DFT results

Calculations on 1T-PtSe2 (P-3m1) (-2% biaxial strain in the (0001) plane) with PBE+D3(BJ) yield a (0001) out-of-plane strain of 3.016 %.
With RPBE, we obtain for PbGeSSe (#31) (+4.5% shear deformation between [001] and [100]) a direction-averaged hole mass mh (harmonic mean) of 0.464 m_0.